{"compound": "BaAuZn", "space_group": "P63/mmc", "method": "G0W0 from r2SCAN", "G0W0 electron lifetime at 2 eV [fs]": 3.0, "inelastic mean free path (IMFP) of 2 eV electrons from G₀W₀ [nm]": 1.9, "inelastic mean free path (IMFP) of 5 eV electrons from G₀W₀ [nm]": 0.73, "quasihole lifetime at 2 eV from one-shot GW [fs]": 3.5, "hole λ_inel (2 eV, G₀W₀) [nm]": 2.9}
{"compound": "YPtBi", "space_group": "F-43m", "method": "G0W0 from r2SCAN", "remark": "a lower bound", "G0W0 electron lifetime at 2 eV [fs]": 32.9, "inelastic mean free path (IMFP) of 2 eV electrons from G₀W₀ [nm]": 14.1, "quasihole lifetime at 2 eV from one-shot GW [fs]": 32.9, "hole λ_inel (2 eV, G₀W₀) [nm]": 13.7}
{"compound": "L12 Pd3Au", "space_group": "Pm-3m", "method": "G0W0 from r2SCAN", "G0W0 electron lifetime at 2 eV [fs]": 7.9, "inelastic mean free path (IMFP) of 2 eV electrons from G₀W₀ [nm]": 9.4, "inelastic mean free path (IMFP) of 5 eV electrons from G₀W₀ [nm]": 3.09, "quasihole lifetime at 2 eV from one-shot GW [fs]": 1.6, "hole λ_inel (2 eV, G₀W₀) [nm]": 0.6}
{"compound": "AlB2-type magnesium diboride", "method": "G0W0 from r2SCAN", "G0W0 electron lifetime at 2 eV [fs]": 6.8, "inelastic mean free path (IMFP) of 2 eV electrons from G₀W₀ [nm]": 9.2, "inelastic mean free path (IMFP) of 5 eV electrons from G₀W₀ [nm]": 2.6, "quasihole lifetime at 2 eV from one-shot GW [fs]": 4.6, "hole λ_inel (2 eV, G₀W₀) [nm]": 3.9}